First-principles data

CsCl-type ruthenium monoaluminide, Pt_Ru, substituted fraction x = 1/16 by PET-OMat-S (machine-learned potential) → substitution energy -1.42 eV